Calculated properties

formula & space group & method & energy by which FM order is favored over the best competing order [meV per magnetic atom] \\
\hline
CrVO3(OH) & Pm & r²SCAN+U+rVV10 & 23 \\
GaCr2AsO8 & Imm2 & r²SCAN & 24.6 \\
FrFeSn2O6 & P-1 & r²SCAN+U & -6 \\
CdFeO3 & P-1 & r²SCAN+U & -57 \\
Fe8N7 & R-3m & r²SCAN & -451 \\
KCo2F6 & F-43m & r²SCAN+U & -115 \\
Cs2CdPdCl6 & Fm-3m & r²SCAN+rVV10 & -117 \\
V5F12 & P2 & r²SCAN+U & -25 \\
NaLaVO4 & P4/nmm & r²SCAN+U & -54 \\
K2MnO3 & Cmcm & r²SCAN+U & -89.8 \\
CrGeO4 & I4_1md & r²SCAN+U & 29.6 \\
LiV2Cl6 & Pnnm & r²SCAN & 14.3 \\
MnFe2O4 (manganous ferrite) & Ima2 & r²SCAN+U & -235 \\
Sr2CrO3 & Imm2 & r²SCAN+U & -232 \\
SrCaFe2O5 & C2 & r²SCAN+U & -239 \\
NaV2F6 & P4_2nm & r²SCAN+U & 11 \\
TlFeS2 & I-42d & r²SCAN & -554 \\
Li2VO3 & Fddd & r²SCAN+U & -7.6 \\
Na6PdI8 & Fm-3m & r²SCAN & -15 \\
Ba3Fe4MoO12 & C2 & r²SCAN+U & -316 \\
UPtAs & P-3m1 & r²SCAN & -15 \\
CoMn2MoO6 & R3 & r²SCAN+U & -29 \\
V4Si2O11 & P1 & r²SCAN+U & -1 \\
Cs2Mn7As4Te2 & Pmm2 & r²SCAN+rVV10 & -351 \\